First-principles data

When orthorhombic FeCo2B (Pnma) (600 K) is calculated with DFT (r2SCAN), the frequency below which heat is carried in 100 nm grains (50%) is 110 cm-1 and the frequency below which heat is carried in 100 nm grains (90%) is 217 cm-1. When rhombohedral CrS2 (R3m) (300 K) is calculated with r²SCAN+rVV10, the frequency below which heat is carried in 100 nm grains (50%) is 135 cm-1 and the frequency below which heat is carried in 100 nm grains (90%) is 214 cm-1. When monoclinic Mn2RhSe4 (Cm) (600 K) is calculated with DFT (r2SCAN), the frequency below which heat is carried in 100 nm grains (50%) is 51 cm-1 and the frequency below which heat is carried in 100 nm grains (90%) is 106 cm-1. When monoclinic KNa3WO5 (C2/m) (300 K) is calculated with DFT (r2SCAN), the frequency below which heat is carried in 100 nm grains (50%) is 56 cm-1 and the frequency below which heat is carried in 100 nm grains (90%) is 290 cm-1. We ran r²SCAN+U on triclinic BaFe2(P2O7)2 (P-1) (300 K) and found that its frequency below which heat is carried in 100 nm grains (50%) is 85 cm-1 and its frequency below which heat is carried in 100 nm grains (90%) is 262 cm-1. We ran DFT (r2SCAN) on monoclinic InGeF7 (P2_1) (300 K) and found that its frequency below which heat is carried in 100 nm grains (50%) is 67 cm-1 and its frequency below which heat is carried in 100 nm grains (90%) is 457 cm-1. When double perovskite NaNd2IrO6 (300 K) is calculated with DFT (r2SCAN), the frequency below which heat is carried in 100 nm grains (50%) is 59 cm-1 and the frequency below which heat is carried in 100 nm grains (90%) is 233 cm-1. When LaAu2O4 (C2/c) (at 600 K) is calculated with DFT (r2SCAN), the frequency below which heat is carried in 100 nm grains (50%) is 58 cm-1 and the frequency below which heat is carried in 100 nm grains (90%) is 125 cm-1.